Computed values

According to PBEsol on r2SCAN+rVV10 geometries, silicon replacing hafnium paired with a vacancy of oxygen at the 180-degree domain wall on (100) in polar orthorhombic (Pca21) HfO2 (reversed-tetragonal wall with registered polar layers, Q = 0, defect parts at (0, 0, 0) and (0.25, -0.25, 0.25) in the non-polar parent's cell, O on a 3-fold site, one defect per 51 Å² of domain wall, DW motion with oxygen crossing the cation layer) (remark: not checked against measurements; the defect partly reverses its neighbours; a well on the path isn't counted) has an overall activation energy for the domain wall to cross the defect, easier direction of 0.862 eV and an overall energy barrier for the domain wall to pass the defect, harder direction of 1.297 eV.